Formula, Space group, Case, Method, Mean transverse strain [%]
Y2CN2O2, P6_3/mmc, +0.75% uniaxial strain along [0001], DFT-r2SCAN, -0.229
Hg2Zn4S3Se3, P3m1, -2% uniaxial strain along [0001], DFT-HSE06, 0.572
ZrTa2Rh9, P-3m1, -2% uniaxial strain along [11-20], DFT-r2SCAN, 0.502
InBN2, P-4m2, -1.5% uniaxial strain along [001], DFT-r2SCAN, 0.511
ZrTiSe2Te2, P3m1, +0.5% uniaxial strain along [11-20], r2SCAN+D3(BJ), -0.111
SnGe4SSe4, R3m, -1% uniaxial strain along [0001], DFT-r2SCAN, 0.192
chalcopyrite ZnSnP2, -, -0.8% uniaxial strain along [001], DFT-HSE06, 0.262
Sn2Ge3SiN8, R3m, -0.75% uniaxial strain along [0001], DFT-r2SCAN, 0.138
NiO, R-3m, -2.25% uniaxial strain along [11-20], DFT-PBEsol, 0.850
WMoSi2C4, P3m1, +1% uniaxial strain along [0001], DFT-r2SCAN, -0.269
Al5N2P2Sb, R3m, +2.25% uniaxial strain along [11-20], DFT-r2SCAN, -0.638
Zn2SiO4, I-42m, +0.5% uniaxial strain along [001], DFT-r2SCAN, -0.211